Computed values

compound & space group & theory & formation energy [eV per atom] \\
\hline
TiIrO$_{4}$ & No. 31 & GGA-PBEsol & -1.96 \\